First-principles data

PET-OMat-S (machine-learned potential) predicts that CsRbLi4BiSb [Pmm2] (at 4 GPa) has a volume per atom of 26.7 A^3/atom.